Computed values

SD-Li₂PO₂N | r2SCAN+rVV10, for one domain at 0 K | magnitude of d33 along [001]: 5.2 pC/N
MgS in Cmmm | r2SCAN+rVV10 | theoretical density: 2.51 g/cm^3 | E_coh per atom: 4.08 eV per atom [expt.: MgS (Fm-3m): density 2.68 g/cm³ (pycnometry), cohesive energy 185 kcal/mol (298 K)]
Ni₄Nb in I4/m | DFT (PBE) | formation energy: -0.21 eV per atom
VAlB4 in Immm | a learned potential, quasi-harmonic to first order, on a structure that the potential relaxed and DFT didn't | mean linear thermal expansivity at 300 K calculated with a machine-learned force field (MLFF): 7.6 10⁻⁶/K | average coefficient of linear thermal expansion between 300 and 1000 K from a machine-learned interatomic potential: 9.9 10⁻⁶/K | Grüneisen parameter γ at 300 K (MLIP): 1.61 | thermal pressure coefficient αK_T at 300 K (MLIP): 4.94 MPa/K | a-axis CTE at 300 K (MLIP): 5.5 10⁻⁶/K | linear thermal expansion coefficient along the b axis at 300 K from a machine-learned potential: 4.7 10⁻⁶/K
WTeO₅ in P2₁ | r2SCAN+rVV10 | theoretical density: 6.26 g/cm^3 | energy above the convex hull of competing phases: 35 meV per atom | E_coh per atom: 5.37 eV per atom
CoSbSe in Pmn2₁ | r2SCAN+rVV10, for the best-conducting or the mean polarisation | photon energy at which the interband ε2 reaches 1 for the best-conducting or the mean polarization: 0.68 eV
YHBr in R-3m | DFT (PBE) | theoretical density: 4.15 g/cm^3 | energy above the convex hull of competing phases: -63 meV per atom | E_coh per atom: 3.89 eV per atom | D(EF): 0.17 per eV per atom
SnSrN₂ in I-42d | r2SCAN, averaged at 300 K | direction-averaged hole mass: 1.00 m_e
KBa7 in Im-3m | PBEsol, at 300 K with vibrations | mean atomic volume at T = 300 K from the PBEsol functional with lattice vibrations: 60.49 Å³ per atom
Li2ZrS3 in P-1 | hybrid DFT (HSE06) | calculated electronic band gap: 1.90 eV
LuSBr in Pmmn | r2SCAN+D4 | net spin moment: 0.00 μB/atom
AcKPo₂ in P3m1 | r2SCAN+rVV10 | calculated minimum vertical gap between the valence and conduction bands: 2.15 eV
KCaI2Br in Cmcm | r2SCAN+rVV10 | average effective mass of the heavier carrier: 1.52 m_e | electron–hole mass asymmetry (larger mean mass divided by smaller): 2.35
C15 V₂Zr | r2SCAN, from the optical spectrum | intraband plasma frequency: 3.39 eV
C₃N₄ in P-6m2 | r2SCAN+rVV10 | formation energy: 0.33 eV per atom
TiBa₃O₅ in I4/mcm | r2SCAN+rVV10 | maximum zone-center phonon frequency without the nonanalytic correction: 775 cm-1